With r2SCAN+U, we obtain for CuAl<sub>2</sub>CrTi<sub>2</sub>S<sub>8</sub> in Cm, monoclinic (remark: without LO-TO splitting) a maximum zone-center phonon frequency (no LO-TO splitting) of 420 cm^-1. Calculations on Zn2(SeO4)(TeO3) in P21 with r²SCAN (remark: without LO-TO splitting) yield a maximum zone-center phonon frequency (no LO-TO splitting) of 884 cm^-1.